At the PBEsol level, Ge4 Rh1 (P3121) shows a ΔH_f of -0.25 eV per atom.
At the HSE06 level, LaAg2Sn2 (I4/mmm) (remark: doubtful: it includes the strain energy of another functional's geometry) shows a ΔH_f of -0.51 eV per atom.
According to r2SCAN, Hf2Au3 (I4/mmm) has a ΔH_f of -0.54 eV per atom.
At the PBEsol+D3 level, Ag3 Ca4 Cu1 F4 Te4 (I-42m) (remark: doubtful: it includes the strain energy of another functional's geometry) shows a ΔH_f of -1.96 eV per atom.
At the HSE06 level, Al3 Ru1 Sn2 Y3 (P-62m) (remark: doubtful: it includes the strain energy of another functional's geometry) shows a ΔH_f of -0.81 eV per atom.
At the r2SCAN level, Cd4ZnSeTe4 (R3m) shows a ΔH_f of -0.58 eV per atom.
At the r2SCAN+SOC level, Ge2 Rh3 Zr1 (P63/mmc) (remark: doubtful: it includes the strain energy of another functional's geometry) shows a ΔH_f of -0.81 eV per atom.
At the r2SCAN level, WInO4 (C2/m) shows a ΔH_f of -2.07 eV per atom.
In the lab, Pt0.3Ni0.7 (alloy, Fm-3m) shows a formation enthalpy of -7.811 kJ/mol (298 K, solid solution, from solid Pt and Ni). According to PBEsol, Ni7 Pt3 (Pmm2) has a ΔH_f of 0.00 eV per atom.
At the PET-OMat-S+D3(BJ) (machine-learned potential) level, Al6 As6 Ga3 In1 Sb4 (C2) shows a ΔH_f of -0.19 eV per atom.
According to r2SCAN, C2 Mn1 Y1 (P63/mmc) (remark: doubtful: it includes the strain energy of another functional's geometry) has a ΔH_f of -0.36 eV per atom.
According to AM05, Fe1 Hf3 Se2 Zr3 (P31m) (remark: doubtful: it includes the strain energy of another functional's geometry) has a ΔH_f of -0.69 eV per atom.
According to PBEsol, Co3 Ge3 Ni1 Si1 Ti2 (P1) has a ΔH_f of -0.45 eV per atom.
At the N12 level, VMoNi14 (Imm2) (remark: doubtful: it includes the strain energy of another functional's geometry) shows a ΔH_f of -0.06 eV per atom.
According to r2SCAN, Ru1 Si2 Ti2 (P4/mbm) has a ΔH_f of -0.83 eV per atom.
According to PET-OMAD-S (machine-learned potential), Ba1 Bi4 Ca1 Mg4 (Cmmm) has a ΔH_f of -0.55 eV per atom.